Simulation summary

compound & symmetry & system & measured & method & result \\
\hline
HgZnGe2As4 & I-4 & - & - & Boltzmann equation in r2SCAN+rVV10 & fractional contribution of intermode tunnelling to κ_ph at T = 300 K from the phonon Boltzmann equation in r2SCAN 1.88 %; ⟨Γ/ω⟩ (phonon BTE, r2SCAN, 300 K) 1.38 % \\
Y2Ti3O9 & Pna21 & - & - & HSE & computed E_g^dir 3.95 eV \\
Mg2TeO5 & C2/c & temperature: 300 & - & r²SCAN & c-axis κ_lat at 300 K from first-principles Boltzmann transport (r²SCAN) 13.46 W/m-K \\
erbium yttrium sulfide Er6YS8 & Fm-3m & - & - & r²SCAN & lowest principal value of ρ_e-ph at 300 K from the r2SCAN functional 28.96 μΩ·cm \\
lead titanium oxide PbTi2O6 & P-31m & - & - & B3LYP & electronic part of the relative permittivity (ε_el) 6.13; lowest Γ-point optical vibrational wavenumber -37 1/cm; maximum zone-center phonon frequency with LO-TO splitting 723 1/cm \\
Ta-W compound Ta2W & I4/mmm & - & - & r2SCAN, from the optical spectrum & ħω_p (Drude) 7.03 eV \\
orthorhombic RbCaF3 & - & - & RbCaF3 (Pm-3m): band gap 10.9 eV & HSE & computed E_g^dir 8.80 eV \\
Li2AuGa & F-43m & - & - & the Boltzmann equation for a metal (on r2SCAN's electron-phonon coupling, with PBEsol's spin-orbit correction) & electronic mean free path ℓ at T = 300 K from r²SCAN, with any spin–orbit coupling correction included 10.3 nm; phonon contribution to the electrical resistivity at 300 K 9.17 μΩ·cm; r2SCAN square-wire resistivity ρ (w = 8 nm, T = 300 K, any SOC correction included) 20.5 μΩ·cm; τ_Drude (300 K, r2SCAN, SOC-corrected where applicable) 9.1 fs; r2SCAN electrical resistivity anisotropy ratio (max/min, including any SOC correction) 1.00; r2SCAN electron-phonon resistivity at 300 K in the lowest-resistivity direction, including any SOC correction 9.17 μΩ·cm \\
Mg3HgTe4 & P-43m & - & - & HSE06 with spin-orbit coupling & E_g,dir − E_g (HSE06+SOC) 0.00 eV; spin–orbit lowering of the HSE06 gap E_g 0.28 eV \\
LaPtBr & P-3m1 & - & - & AMSET (on r2SCAN's bands) & electron mobility in the photodiode 1.1 cm²/(V s); hole drift mobility in the photodiode 1.0 cm²/(V s) \\
Li4UO5 & I4/m & - & - & Boltzmann equation in r2SCAN & ⟨Γ/ω⟩ (phonon BTE, r2SCAN, 300 K) 11.61 % \\
CuNpSe2 & P21/c & - & - & an independent-particle absorption spectrum (r2SCAN, shifted to HSE06's gap) & computed blueshift of the optical absorption onset from the electronic band gap 0.30 eV; Δn(589 nm) 0.432; refractive index at a wavelength of 589 nm 3.71 \\